Q: What does BEEF-vdW give for the (110) tetragonal sodium tetrahydridoborate surface (P4₂/nmc) (d_slab = 9.0 Å)?
A: The ionization energy is 7.49 eV.

Task: estimate the DFT (LDA) result for the (112̄0) ordered Ga₀.₂₅Al₀.₇₅P₀.₇₅As₀.₂₅ surface (P3m1) (d_slab = 9.7 Å).
Answer: ionization energy 5.76 eV

Q: What does LAK give for the (110) LaBiO₂Se surface (P2₁/m) (d_slab = 10.3 Å)?
A: The ionization energy is 5.32 eV.

Q: What does DFT-HSE06 give for a neutral S vacancy (V_S) (site 2 of 3) in a sheet of ZnPS₃ (30-atom supercell) (remark: doubtful)?
A: The ionization energy is 7.05 eV.

Task: estimate the r2SCAN+rVV10 result for the (001) FeSeS surface (P2₁3) (d_slab = 11.0 Å).
Answer: ionization energy 5.20 eV

Task: estimate the DFT-HSE06 result for the (112̄0) ordered Mg₀.₂₅Hg₀.₅Zn₀.₂₅Te surface (R3m) (d_slab = 9.0 Å).
Answer: ionization energy 5.64 eV

Q: What does DFT-PBEsol give for the (001) Na₃Ca₂TaO₆ surface (Fddd) (d_slab = 14.6 Å)?
A: The ionization energy is 3.79 eV.

Q: What does DFT-HSE06 give for the (112̄0) GaAl₂BP₄ surface (P3m1) (d_slab = 5.5 Å)?
A: The ionization energy is 5.55 eV.

Task: estimate the DFT-HSE06 result for the (100) surface of SnGe2Si2 (C2/m) (10.1 Å film, hydrogen-capped).
Answer: ionization energy 4.90 eV

Task: estimate the DFT-HSE06 result for the (010) ordered Cd₀.₇₅Zn₀.₂₅S₀.₇₅Te₀.₂₅ surface (Cm) (d_slab = 4.1 Å).
Answer: ionization energy 6.54 eV

Q: What does DFT-PBEsol give for the (010) surface of Be2HgZnSe4 (Cm) (5.8 Å film)?
A: The ionization energy is 5.80 eV.

Task: estimate the r2SCAN+D3(BJ)-ATM result for the (110) double perovskite CaHe₂ZrF₆ surface (d_slab = 9.0 Å).
Answer: ionization energy 8.73 eV

Task: estimate the DFT (LDA) result for a two-dimensional structure of ordered GaSe₀.₅S₀.₅ (R3m) (4-layer stack) (remark: doubtful).
Answer: ionization energy 5.03 eV

Task: estimate the vdW-DF2 result for a two-dimensional structure of ordered Hf₀.₈Zr₀.₂S₁.₆Te₀.₄ (C2/m) (2-layer stack).
Answer: ionization energy 5.17 eV

Q: What does LAK give for the (100) surface of SnGe4Si (I-4m2) (8.2 Å film, hydrogen-capped)?
A: The ionization energy is 4.49 eV.

Task: estimate the HISS+SOC result for the (101̄0) ScAgTe₂ surface (P3̄m1) (d_slab = 10.8 Å).
Answer: ionization energy 5.73 eV

Task: estimate the DFT-r2SCAN result for the (001) surface of CuTa2O6 (P-1) (5.9 Å film) (remark: not the ground state).
Answer: ionization energy 5.49 eV

Task: estimate the DFT-PBEsol result for the (112̄0) Na₄CdAs₂ surface (R3̄m) (d_slab = 5.1 Å).
Answer: ionization energy 3.18 eV

Task: estimate the TM result for a two-dimensional structure of FeC₆Sn₂N₆ (P3̄) (layer count 1).
Answer: ionization energy 5.44 eV

Q: What does rVV10 give for a two-dimensional structure of AsSe₂ (C2) (2-layer stack) (remark: doubtful)?
A: The ionization energy is 5.17 eV.

Task: estimate the DFT-PBEsol result for the (010) ordered Cd₀.₇₅Hg₀.₂₅S₀.₇₅Se₀.₂₅ surface (Cm) (d_slab = 8.4 Å).
Answer: ionization energy 5.91 eV

Task: estimate the DFT (LDA) result for a sheet of WMo4S4Se6 (Cm) (1 layer) (remark: doubtful).
Answer: ionization energy 5.93 eV

Q: What does DFT-PBEsol give for the (010) magnesium orthogermanate surface (Pbam) (d_slab = 4.5 Å)?
A: The ionization energy is 5.78 eV.

Q: What does DFT-r2SCAN give for the (101̄0) KRhTe₂ surface (P3̄m1) (d_slab = 14.1 Å)?
A: The ionization energy is 4.10 eV.